First-principles data

Within r²SCAN+rVV10, the etch step (*N)3SiF + HCl(g) → (*N)2SiClF + *NH (HCl breaking the Si-N back bond) on β-Si<sub>3</sub>N<sub>4</sub>(10-10) (NH<sub>2</sub>: 4.5 nm⁻², NH: 4.5 nm⁻²) (cell area 1.32 nm²) is found to have a d(Si–Cl) of the new bond in the product of 2.09 Å and a d(N–H) of the new bond in the product of 1.02 Å.
The etch step (*Si)2(*SiH)Si• + HCl(g) → (*Si)2(*SiH)SiCl + H(g) (the dangling bond taking Cl from HCl) on Si(100)-(2×1), with one H on each dimer atom (1.18 nm² cell) was studied in r²SCAN+rVV10, where its d(Si–Cl) of the new bond in the product equals 2.08 Å.